In2O3 in the amorphous state, In atom (bonded to 6 O at 2.06 to 2.38 Å), defect-free, quenched sample 3; LAK on r2SCAN geometries (remark: such values missed their lab check, which had only other elements; a learned potential made the glass); quadrupole coupling C_Q of ¹¹⁵In 272 MHz